DFT results

PBEsol ΔSCF on r2SCAN+rVV10 geometries gives a C atom (in C6H17N2OZr; bonded to 3 H and N; one of 2 alike) of the adsorbed product of the step O-Zr(NEtMe)3* + H2O → O-Zr(NEtMe)2(OH)* + HNEtMe (earlier: Zr(NEtMe)4 binds at O-H and loses NEtMe as HNEtMe) on amorphous InGaZnO4 with 6.9 OH groups/nm² (adsorbed at a surface density of 0.86 × 10¹⁴ per cm²) (remark: not checked against measurements; one small patch, and a learned potential made the glass; the surface is metastable, as it has a lower form; the product may have lower forms) a C 1s binding energy minus that of C bonded to 3 H and N in gas-phase Zr(NEtMe)4 of -0.33 eV.
scalar-relativistic ωB97M-V gives a free pair of neutral helium and antimony atoms (lowest electronic state found, relative to the separated-atom limit) (remark: not checked against measurements) a pair interaction energy at an interatomic distance of 1.4 Å of 4.944 eV, a pair interaction energy at an interatomic distance of 1.5 Å of 3.650 eV, a pair interaction energy at an interatomic distance of 1.6 Å of 2.822 eV, a pair interaction energy at an interatomic distance of 1.8 Å of 1.945 eV, a pair interaction energy at an interatomic distance of 2 Å of 1.424 eV and a pair interaction energy at an interatomic distance of 2.2 Å of 0.814 eV.
r2SCAN+rVV10//rev-vdW-DF2 gives the reaction star-C4* → CCC* + C* on Si-terminated MnP-type RhSi(011) (axes b < a < c) (star-C4: three bare carbon atoms around a fourth) (remark: not checked against measurements) a reaction energy with each species adsorbed separately of -0.47 eV.
PBE0-D3(BJ)//ωB97X-D3(BJ) predicts that gaseous Ta(O)H(OiPr)2 (name: hydridodiisopropoxooxotantalum) (remark: not checked against measurements; the ion is at best metastable; a dipole-bound anion wouldn't show in this basis) has an EA_ad of -0.08 eV.
PBE0-D3(BJ) on r2SCAN+rVV10 geometries gives the reaction Si-N + H2O → Si-OH + H-N of one molecule with one Si-N bond in amorphous Si2N2O (at one 1.87 Å bond picked for a low product, with the attacked Si bonded to 1 O and 3 N, and the leaving N to 3 Si at angles of 89° and 153° to the bond) (remark: not checked against measurements; a learned potential made the glass) an encounter complex energy relative to the infinitely separated molecule and glass of -0.44 eV.
HSE06//r2SCAN+rVV10 gives the reaction HBr(g) → HBr(surface, split or whole) on bare buckled-dimer Ge(100), p(2×2) cell, following HBr adsorption to 4.7 × 10¹⁴ molecules cm⁻² (cell area 1.28 nm²) (remark: r2SCAN+rVV10 missed its lab check on metals; a rebuilt layer, which a real surface needn't reach) an integral reaction energy at this coverage, averaged from zero coverage of -1.40 eV and a ΔEr averaged over the coverage interval starting at 3.1 nm⁻² and ending at this coverage of -0.28 eV.
LAK on r2SCAN geometries gives an O atom (bonded to 3 In at 2.11 to 2.21 Å) in amorphous In2O3 (a-In2O3) (non-defective cell, melt-quench realization 1) (remark: such values missed their lab check; a learned potential made the glass) an oxygen-17 quadrupolar coupling C_Q of 4.52 MHz.
GGA-PBEsol gives a Mo adatom on Ta(110) (remark: the same calculation in r2SCAN+rVV10 missed its lab check on barriers) a surface migration energy by the hopping mechanism, easiest direction of 0.620 eV.